DFT-PBE gives perovskite-type ScRh3B an electronic DOS in a window of about ±0.4 eV centered on the Fermi energy of 0.545 states/eV per atom. DFT-PBEsol predicts that YSi2 in P6/mmm has an electronic DOS in a window of about ±0.4 eV centered on the Fermi energy of 0.523 states/eV per atom. DFT (LDA) gives neutral Vac_Cu in SrCuSb in P63/mmc (24-atom cell) (remark: doubtful: the average over energy may be far from the value at the Fermi level itself, and can even change the other way) an electronic DOS in a window of about ±0.4 eV centered on the Fermi energy of 0.168 states/eV per atom. DFT (r2SCAN) gives P_S (next to 1 Mo and 2 Re) in MoReS2Te2 in Imm2 (12.5% P) an electronic DOS in a window of about ±0.4 eV centered on the Fermi energy of 0.451 states/eV per atom.